compound; symmetry; theory; transverse elastic wave velocity in the polycrystal [km/s]; θ_D from elastic constants [K]
CaLaGeSn; Amm2; DFT-HSE06; 2.566; 276.9